Ag₂PbCdTe₄ (space group No. 82) was studied in r2SCAN+rVV10, where its V/N equals 34.1 Å³ per atom.